Within rev-vdW-DF2, an ordered monolayer of the alkene C9H10 (Si-H* + R-CH=CH2 → Si-CH2CH2R*, R = benzyl) on (111) face of Si with one Si–H bond per top-layer atom (5.21 molecules per nm², 2 per cell) (remark: this kind of calculation missed its lab check; such tilts were far too large) is found to have an average tilt of the tails away from the perpendicular to the surface of 32.5 degrees. An ordered monolayer of the sulfonic acid C6H6O3S (R-SO3H → RSO3* + ½ H2, R = phenyl) on bare Ta(110) (5.21 molecules per nm², 2 per cell) was studied in rev-vdW-DF2 (remark: this kind of calculation missed its lab check; such tilts were far too large; a packing with broken molecules is lower, so the layer may not last), where its average tilt of the tails away from the perpendicular to the surface equals 12 degrees.